Simulation summary

| Compound | System | Method | Remark | Result |
|---|---|---|---|---|
| gaseous MeNO2 | name: nitromethane | B2GP-PLYP-D3(BJ)//ωB97X-D3(BJ) | - | vertical ionization energy 11.66 eV; adiabatic ionization energy 11.20 eV; adiabatic electron affinity 0.15 eV |
| gaseous As(SiH3)3 | name: tris(silyl)arsine | r2SCAN-D4//ωB97X-D3(BJ) | not checked against measurements | vertical ionization energy 9.22 eV; adiabatic ionization energy 8.06 eV; adiabatic electron affinity 0.22 eV; anion vertical detachment energy 1.62 eV |
| gaseous Se(OEt) | name: ethoxoselenium | ωB97M-V//ωB97X-D3(BJ) | not checked against measurements | vertical ionization energy 8.77 eV; adiabatic ionization energy 8.56 eV; vertical electron affinity 1.55 eV; adiabatic electron affinity 1.82 eV; anion vertical detachment energy 1.96 eV |
| gaseous Rh(CO)(PF3) | name: carbonyl(trifluorophosphine)rhodium | B2GP-PLYP-D3(BJ)//ωB97X-D3(BJ) | not checked against measurements | vertical ionization energy 8.47 eV; adiabatic ionization energy 7.73 eV; vertical electron affinity 2.01 eV; adiabatic electron affinity 2.67 eV; anion vertical detachment energy 3.30 eV |
| gaseous Si(vinyl)3 | name: trivinylsilicon | CCSD(T)//ωB97X-D3(BJ) | not checked against measurements | vertical ionization energy 6.71 eV; adiabatic ionization energy 6.07 eV; vertical electron affinity 0.83 eV; adiabatic electron affinity 1.35 eV; anion vertical detachment energy 1.87 eV |
| gaseous MoH(CO)2 | name: dicarbonylhydridomolybdenum | CCSD(T)//ωB97X-D3(BJ) | not checked against measurements | vertical ionization energy 7.90 eV; vertical electron affinity 1.44 eV |
| gaseous IrI(CO) | name: carbonyliodoiridium | r2SCAN-D4//ωB97X-D3(BJ) | not checked against measurements; a ground state's spin is unsure | vertical ionization energy 8.83 eV; adiabatic ionization energy 8.59 eV; adiabatic electron affinity 3.27 eV |
| gaseous SnCl2(OH)2 | name: dichlorodihydroxotin | PBE0-D3(BJ)//ωB97X-D3(BJ) | not checked against measurements | vertical ionization energy 11.44 eV; adiabatic ionization energy 10.68 eV; vertical electron affinity 0.78 eV; adiabatic electron affinity 2.02 eV; anion vertical detachment energy 3.49 eV |
| gaseous TiOBr | name: bromooxotitanium | CCSD(T)//ωB97X-D3(BJ) | not checked against measurements | vertical ionization energy 8.29 eV; adiabatic ionization energy 7.80 eV; vertical electron affinity 1.44 eV; adiabatic electron affinity 1.59 eV; anion vertical detachment energy 1.62 eV |
| gaseous CHCl2I | name: dichloroiodomethane | ωB97M-V//ωB97X-D3(BJ) | - | vertical ionization energy 9.80 eV; adiabatic ionization energy 9.74 eV |
| gaseous TaClBr2 | name: dibromochlorotantalum | ωB97M-V//ωB97X-D3(BJ) | not checked against measurements; a ground state's spin is unsure | vertical ionization energy 7.67 eV; adiabatic ionization energy 7.40 eV; vertical electron affinity 1.39 eV; adiabatic electron affinity 1.61 eV |
| gaseous Ru(C6H6)(cod) | name: (benzene)(1,5-cyclooctadiene)ruthenium | r2SCAN-D4//ωB97X-D3(BJ) | not checked against measurements | vertical ionization energy 6.71 eV; adiabatic ionization energy 6.16 eV |